Calculated properties

intermetallic CsSrPd4 (F-43m)
functional: r²SCAN
volume: 21.1 Å³/atom

ErNbRu2 (Fm-3m)
functional: GGA-PBEsol
volume: 16.6 Å³/atom

intermetallic La2Ir3Al (R-3m)
functional: GGA-PBE
volume: 19.4 Å³/atom

intermetallic ScNb4 (P4/nmm)
functional: GGA-PBE
volume: 19.4 Å³/atom

lithium niobium oxide LiNb3O3 (Pm-3m)
functional: r²SCAN
volume: 11.3 Å³/atom

copper titanium sulfide Cu4TiS4 (P-43m)
functional: r²SCAN+rVV10
volume: 16.9 Å³/atom

rubidium barium bismuth fluoride RbBaBiF6 (Imm2)
functional: r²SCAN
volume: 18.4 Å³/atom

intermetallic ScIr4In4 (R-3m)
functional: LDA
volume: 17.5 Å³/atom

intermetallic BaAcAl6 (Amm2)
functional: r²SCAN
volume: 25.2 Å³/atom

ordered Zr0.5Ti0.5Co (Fm-3m)
functional: r²SCAN
volume: 15.0 Å³/atom

zirconium palladium phosphide ZrPdP (Pnma)
functional: r²SCAN
volume: 15.9 Å³/atom

Ba3Ga2Al6 (I4/mmm)
functional: GGA-PBE
volume: 26.2 Å³/atom